Calculated properties

Formula, Space group, Theory, Result
CaZn(SO₄)₂, P-3, r2SCAN, "number of electrons in occupied 3d states per Zn atom 10; zinc 3d band centre (filled states only, valence band top at zero) -3.73 eV; number of electrons in occupied 3p states per S atom 1.2; sulfur 3p band centre (filled states only, valence band top at zero) -6.08 eV; number of electrons in occupied 2p states per O atom 5.0; oxygen 2p band centre (filled states only, valence band top at zero) -2.89 eV"
Sr2Pt4InSb3, P-4m2, r2SCAN, number of electrons in occupied 5d states per Pt atom 9.2; Pt 5d-band center vs. EF (occupied states) -3.51 eV; number of electrons in occupied 5s states per In atom 1.3; In 5s-band center vs. EF (occupied states) -5.98 eV; number of electrons in occupied 5p states per In atom 2.2; In 5p-band center vs. EF (occupied states) -3.33 eV
Hg₂Sb₂O₇ pyrochlore, -, r2SCAN, "number of electrons in occupied 2p states per O atom 5.1; oxygen 2p band centre (filled states only, valence band top at zero) -2.86 eV"
YAuZn, Pnma, r2SCAN, number of electrons in occupied 4d states per Y atom 2.3; Y 4d-band center vs. EF (occupied states) -2.40 eV; number of electrons in occupied 5d states per Au atom 9.6; Au 5d-band center vs. EF (occupied states) -5.08 eV; number of electrons in occupied 3d states per Zn atom 10; Zn 3d-band center vs. EF (occupied states) -7.41 eV
SrPtAuGa₂, P4/nmm, r2SCAN, number of electrons in occupied 5d states per Pt atom 9.1; Pt 5d-band center vs. EF (occupied states) -3.51 eV; number of electrons in occupied 5d states per Au atom 9.6; Au 5d-band center vs. EF (occupied states) -4.98 eV; number of electrons in occupied 4s states per Ga atom 1.4; Ga 4s-band center vs. EF (occupied states) -6.49 eV
SrZnSbBr, R-3m, r2SCAN+rVV10, "number of electrons in occupied 4p states per Br atom 5.7; bromine 4p band centre (filled states only, valence band top at zero) -3.98 eV"
Ti2VPdN, P4/mmm, r2SCAN, number of electrons in occupied 3d states per Ti atom 2.7; Ti 3d-band center vs. EF (occupied states) -2.16 eV; number of electrons in occupied 3d states per V atom 3.7; V 3d-band center vs. EF (occupied states) -1.79 eV; number of electrons in occupied 4d states per Pd atom 9.2; Pd 4d-band center vs. EF (occupied states) -3.58 eV
LiBa₄Mo₂N₇, P2/c, r2SCAN, "number of electrons in occupied 5p states per Ba atom 5.9; barium 5p band centre (filled states only, valence band top at zero) -11.97 eV; number of electrons in occupied 4d states per Mo atom 4.1; molybdenum 4d band centre (filled states only, valence band top at zero) -3.26 eV; number of electrons in occupied 2p states per N atom 4.3; nitrogen 2p band centre (filled states only, valence band top at zero) -1.75 eV"
Zr₅Bi₄, I4/m, r2SCAN+rVV10, number of electrons in occupied 4d states per Zr atom 3.1; Zr 4d-band center vs. EF (occupied states) -1.58 eV; number of electrons in occupied 6s states per Bi atom 1.7; Bi 6s-band center vs. EF (occupied states) -10.94 eV; number of electrons in occupied 6p states per Bi atom 3.5; Bi 6p-band center vs. EF (occupied states) -2.57 eV
VRuAs, F-43m, r2SCAN, "number of electrons in occupied 3d states per V atom 3.8; vanadium 3d band centre (filled states only, valence band top at zero) -1.65 eV; number of electrons in occupied 4d states per Ru atom 7.4; ruthenium 4d band centre (filled states only, valence band top at zero) -2.74 eV; number of electrons in occupied 4s states per As atom 1.6; arsenic 4s band centre (filled states only, valence band top at zero) -11.77 eV"
calcium-ferrite-type CaCr₂O₄, -, r2SCAN+U, "number of electrons in occupied 3d states per Cr atom 4.1; chromium 3d band centre (filled states only, valence band top at zero) -2.24 eV; number of electrons in occupied 2p states per O atom 5.1; oxygen 2p band centre (filled states only, valence band top at zero) -3.45 eV"
In₅I₆, C2/m, r2SCAN+rVV10, number of electrons in occupied 5s states per In atom 1.8; In 5s-band center vs. EF (occupied states) -3.41 eV; number of electrons in occupied 5p states per In atom 1.1; number of electrons in occupied 5p states per I atom 5.2; I 5p-band center vs. EF (occupied states) -2.85 eV
Ca₂Pt₆Sb, C2/m, r2SCAN, number of electrons in occupied 5d states per Pt atom 9.1; Pt 5d-band center vs. EF (occupied states) -3.21 eV; number of electrons in occupied 5s states per Sb atom 1.6; Sb 5s-band center vs. EF (occupied states) -10.87 eV; number of electrons in occupied 5p states per Sb atom 3.4; Sb 5p-band center vs. EF (occupied states) -4.99 eV
Cr₄PtGa₁₇, F-43m, r2SCAN, number of electrons in occupied 4p states per Ga atom 2.0; Ga 4p-band center vs. EF (occupied states) -3.82 eV
DyMnGe, Pnma, r2SCAN, number of electrons in occupied 4p states per Ge atom 3.4; Ge 4p-band center vs. EF (occupied states) -2.73 eV
MgFeAs, P4/nmm, r2SCAN, number of electrons in occupied 3d states per Fe atom 6.8; Fe 3d-band center vs. EF (occupied states) -3.06 eV; number of electrons in occupied 4s states per As atom 1.7; As 4s-band center vs. EF (occupied states) -12.14 eV; number of electrons in occupied 4p states per As atom 4.6; As 4p-band center vs. EF (occupied states) -4.19 eV
Sc3MgIn4, I4/mmm, r2SCAN, number of electrons in occupied 3d states per Sc atom 1.9; Sc 3d-band center vs. EF (occupied states) -1.38 eV; number of electrons in occupied 5s states per In atom 1.2; In 5s-band center vs. EF (occupied states) -5.81 eV; number of electrons in occupied 5p states per In atom 2.5; In 5p-band center vs. EF (occupied states) -2.61 eV
Ba₂NiPt₃Sb₄, P-4m2, r2SCAN, number of electrons in occupied 5s states per Sb atom 1.7; Sb 5s-band center vs. EF (occupied states) -9.76 eV; number of electrons in occupied 5p states per Sb atom 3.7; Sb 5p-band center vs. EF (occupied states) -3.57 eV
NaSn(AsO₄)(CO₃), P2₁, r2SCAN, "number of electrons in occupied 5s states per Sn atom 0.6; tin 5s band centre (filled states only, valence band top at zero) -7.50 eV; number of electrons in occupied 5p states per Sn atom 0.9; tin 5p band centre (filled states only, valence band top at zero) -5.11 eV; number of electrons in occupied 2p states per C atom 1.4; carbon 2p band centre (filled states only, valence band top at zero) -5.32 eV"
BaMgCdAs2, P3m1, r2SCAN+rVV10, "number of electrons in occupied 5p states per Ba atom 6.0; barium 5p band centre (filled states only, valence band top at zero) -13.19 eV; number of electrons in occupied 4d states per Cd atom 10; cadmium 4d band centre (filled states only, valence band top at zero) -8.55 eV; number of electrons in occupied 4s states per As atom 1.8; arsenic 4s band centre (filled states only, valence band top at zero) -10.09 eV"
K₃Mo(PO₄)₂, P-3m1, r2SCAN+U, "number of electrons in occupied 3p states per K atom 6.0; potassium 3p band centre (filled states only, valence band top at zero) -12.64 eV; number of electrons in occupied 4d states per Mo atom 4.0; molybdenum 4d band centre (filled states only, valence band top at zero) -3.04 eV; number of electrons in occupied 3p states per P atom 1.1; phosphorus 3p band centre (filled states only, valence band top at zero) -6.01 eV"
La₄Ce₃AcN₈, R-3m, r2SCAN, number of electrons in occupied 2p states per N atom 3.9; N 2p-band center vs. EF (occupied states) -2.36 eV
Y₂Pt₂Zn₁₅, R-3m, r2SCAN, number of electrons in occupied 4d states per Y atom 2.8; Y 4d-band center vs. EF (occupied states) -2.26 eV; number of electrons in occupied 5d states per Pt atom 9.3; Pt 5d-band center vs. EF (occupied states) -3.33 eV; number of electrons in occupied 3d states per Zn atom 10; Zn 3d-band center vs. EF (occupied states) -7.70 eV
Ba₄Y₂Cu₆NiO₁₅, Cm, r2SCAN+U, number of electrons in occupied 3d states per Ni atom 8.1; Ni 3d-band center vs. EF (occupied states) -3.61 eV; number of electrons in occupied 2p states per O atom 5.2; O 2p-band center vs. EF (occupied states) -2.55 eV